HSE06 predicts that Ba1 Mg2 O3 (space group Immm) ((010) biaxial strain, ε_∥ = -2.25%, ε_⊥ = 0) has a theoretical E_g^dir of 5.104 eV.

PBEsol predicts that Sn2Si (space group Imma) has a DOS within ~0.2 eV of E_F of 0.108 states/eV per atom.